Computed values

r²SCAN on HSE06 geometries predicts that Au on Ga's site in wurtzite GaN [P63mc] (charge 0, spin 1, about Cs symmetry, nucleus: Ga with 4 N at 1.93 to 1.95 Å, 3.34 Å from the atom with the most spin) (remark: the ground state is unsure; the isotropic part lacks core polarization; in a test radical the isotropic part was over 25% off the all-electron value) has an isotropic hf interaction constant a of ⁶⁹Ga of -23.0 MHz and a ⁶⁹Ga anisotropic hyperfine parameter b (A∥ = a + 2b) of 0.84 MHz.
DD-PBE0 on HSE06 geometries gives Fe on Ga's site next to Hf on Ga's site in beta-Ga2O3 [C2/m] (charge +1, spin 5/2, on the Ga site with 6 O at a mean 2.00 Å and the Ga site with 6 O at a mean 2.00 Å, about C1 symmetry, nucleus: Ga with 4 O at 1.83 to 1.86 Å, 3.29 Å from the atom with the most spin) (remark: the isotropic part lacks core polarization) an isotropic hf interaction constant a of ⁶⁹Ga of 5.21 MHz and a ⁶⁹Ga anisotropic hyperfine parameter b (A∥ = a + 2b) of 0.82 MHz.